DFT results

- CrBr3 (R-3): PBE0 magnetization M 0.75 μ_B/atom [experimental value: saturation moment per atom 0.75 μB (BiI3 type, saturation magnetization, easy axis c)]